Computed values

[r2SCAN + spin-orbit coupling] MgCd4Te5 in R3m: undoped Seebeck coefficient (c, 600 K) = -896 μV/K, undoped Seebeck coefficient (c, 900 K) = -594 μV/K
[HSE06 + spin-orbit coupling] AgPSe3 in C2/m: undoped Seebeck coefficient (best conducting, 900 K) = -242 μV/K, undoped Seebeck coefficient (second, 900 K) = -5 μV/K, undoped Seebeck coefficient (third, 900 K) = 407 μV/K
[HSE06 + spin-orbit coupling] orthorhombic CaSn₄Te₅ in Immm, orthorhombic: undoped Seebeck coefficient (b, 600 K) = -8 μV/K, undoped Seebeck coefficient (b, 900 K) = -10 μV/K
[r2SCAN + spin-orbit coupling] orthorhombic NbNiB₂ in Pnma, orthorhombic (remark: The undoped crystal's own electrons and holes change the coefficient by 10 μV/K or more up to 10²¹ per cm³ at 300 K, up to 10²¹ at 600 K and up to 10²¹ at 900 K, and the second set's often at heavier doping and lower temperature too. Those values, of which some even have their sign reversed, hang on the overlap, and on giving electrons and holes the same relaxation time. r2SCAN can close a real gap): undoped Seebeck coefficient (600 K) = -3 μV/K, undoped Seebeck coefficient (900 K) = -5 μV/K
[r2SCAN + spin-orbit coupling] monoclinic As₂SeS₂ in P2₁/c, monoclinic (remark: The undoped crystal's own electrons and holes change the coefficient by 10 μV/K or more up to 10¹⁸ per cm³ at 900 K, and the second set's often at heavier doping and lower temperature too. Those values hang on the gap, and on giving electrons and holes the same relaxation time. r2SCAN usually makes a gap too narrow. HSE06 gives these bands a gap of 1.80 eV): undoped Seebeck coefficient (second, 900 K) = -47 μV/K, undoped Seebeck coefficient (third, 600 K) = 67 μV/K, undoped Seebeck coefficient (third, 900 K) = 23 μV/K
[HSE06 + spin-orbit coupling] Sr3Mg2Cu2Sb4 in P-3m1: undoped Seebeck coefficient (c, 300 K) = 65 μV/K
[HSE06 + spin-orbit coupling] triclinic PdSi₃P₂ in P1, triclinic: undoped Seebeck coefficient (second, 900 K) = 82 μV/K
[r2SCAN + spin-orbit coupling] orthorhombic CaYCuTe₂Se in Cmcm, orthorhombic (remark: The undoped crystal's own electrons and holes change the coefficient by 10 μV/K or more up to 10¹⁹ per cm³ at 900 K, and the second set's often at heavier doping and lower temperature too. Those values hang on the gap, and on giving electrons and holes the same relaxation time. r2SCAN usually makes a gap too narrow. HSE06 gives these bands a gap of 1.01 eV): undoped Seebeck coefficient (c, 300 K) = 519 μV/K
[r2SCAN + spin-orbit coupling] tetragonal CuAl₃As₂Se₂ in P-4m2, tetragonal (remark: The undoped crystal's own electrons and holes change the coefficient by 10 μV/K or more up to 10¹⁸ per cm³ at 900 K, and the second set's often at heavier doping and lower temperature too. Those values hang on the gap, and on giving electrons and holes the same relaxation time. r2SCAN usually makes a gap too narrow. HSE06 gives these bands a gap of 1.97 eV): undoped Seebeck coefficient (600 K) = -655 μV/K
[HSE06 + spin-orbit coupling] monoclinic ordered Sr₃Sb₀.₅P₁.₅ in P2₁/m, monoclinic: undoped Seebeck coefficient (best conducting, 600 K) = 224 μV/K, undoped Seebeck coefficient (second, 600 K) = -1141 μV/K, undoped Seebeck coefficient (third, 600 K) = -1131 μV/K
[r2SCAN + spin-orbit coupling] rhombohedral LaAgTeS in R-3m, rhombohedral: undoped Seebeck coefficient (a, 900 K) = 57 μV/K
[HSE06 + spin-orbit coupling] marcasite-type FeSe₂: undoped Seebeck coefficient (a, 900 K) = 224 μV/K, undoped Seebeck coefficient (b, 900 K) = 47 μV/K, undoped Seebeck coefficient (c, 900 K) = 229 μV/K